Within r²SCAN, cubic zinc-blende GaN with 25% of the cations substituted by Sr and 25% by Ge (no applied stress, one SQS realization with cell contents Ga24Sr12Ge12N48) (remark: not checked against measurements) is found to have an a-axis length of 4.755 angstrom.

rock salt AlN with B on 16.7% of the cation sites and Lu on 16.7% of the cation sites (stress-free, one quasi-random Al32B8Lu8N48 cell) was studied in DFT-LDA (remark: not checked against measurements), where its a-axis length equals 4.181 angstrom.

cubic zinc-blende GaN with 25% of the cations substituted by Be and 25% by Si (no applied stress, one SQS realization with cell contents Ga24Be12Si12N48) was studied in DFT-LDA (remark: not checked against measurements), where its a-axis length equals 4.251 angstrom.

(Ga, Y)-codoped AlN in the rocksalt structure (8.33% and 8.33% of cation sites, respectively) (no applied stress, one SQS realization with cell contents Al40Ga4Y4N48) was studied in r²SCAN (remark: not checked against measurements), where its a-axis length equals 4.152 angstrom.